Simulation summary

r²SCAN run on Ca3Mg5 (space group Cmmm) finished: bare plasma frequency ωpl = 4.80 eV, square root of the mean-square Fermi velocity = 6.32 ×10⁵ m/s, product of electrical resistivity ρ and carrier mean free path λ = 14.4 ×10⁻¹⁶ Ω m², minimum plasma energy ħω_p = 4.50 eV, maximum plasma frequency = 5.11 eV, resistivity–mean free path product along the best axis = 12.9 ×10⁻¹⁶ Ω m²
r2SCAN+rVV10 run on monoclinic Mg₃In₄Bi₅ (space group C2/m) finished: hyperbolic window width = 0.00 eV, ⟨ε2^inter⟩ (800–2500 nm) = 54
r2SCAN+rVV10 run on trigonal Nb₃SI₃Br₃Cl (space group P3m1) finished: ab-plane effective electron mass = 4.7 mₑ, electron effective mass along [001] = 1.2 mₑ
r²SCAN run on La2Ti3O9 (space group P21) finished: energy separation ΔE to the next valence band = 0.00 eV
r2SCAN+rVV10 run on C8H18Br4Si2 (space group P-1) finished: CBM effective mass = 0.98 mₑ
r2SCAN+U run on monoclinic FeReF₆ (space group C2/m) finished: V/N = 14.3 Å^3/atom
r2SCAN+U run on Rb2MoOF5 (space group I4mm) finished: effective density of states for holes at T = 300 K = 1.1e+21 cm⁻³, E(VB) − E(VB−1) in the spin channel of the valence-band maximum = 2.35 eV, energy spacing ΔE between the α- and β-spin valence-band tops = 2.46 eV
r²SCAN run on tetragonal Hf₄NiGe (space group I422) finished: unscreened plasma energy of the conduction electrons = 3.14 eV, smallest principal Drude plasma energy ħω_p = 2.59 eV, lowest plasmon energy = 17.25 eV, plasmonic FOM (−Re ε/Im ε) at 633 nm = 0.40, solar-weighted absorptance of an optically thick sample = 40 %, luminous transmittance of a 10 nm thick film = 33 %
HSE run on tetragonal CrHfTiO₆ (space group P4₂nm) finished: theoretical minimum direct band gap = 1.76 eV, theoretical Eg (with SOC) = 1.72 eV
r2SCAN shifted to the HSE06 gap with spin–orbit coupling run on tetragonal tungsten oxytetrabromide (space group I4/m) finished: theoretical absorption threshold measured from the band-gap energy = 0.02 eV, lowest photon energy with direct absorption coefficient α_dir ≥ 10 μm⁻¹ = 1.86 eV, direct absorption coefficient at 589 nm = 29 per μm, limiting efficiency of a 0.5-micrometre-thick solar cell based on the direct absorption spectrum = 31.3 %
r²SCAN run on ScHfRuGa (space group P4mm) finished: mean atoms-in-molecules (AIM) charge on Sc = 1.49 e, mean atoms-in-molecules (AIM) charge on Hf = 1.40 e, mean atoms-in-molecules (AIM) charge on Ru = -1.73 e, mean atoms-in-molecules (AIM) charge on Ga = -1.17 e
r²SCAN run on Ca5AuZn2 (space group I4/mcm) finished: V/N = 28.5 Å^3/atom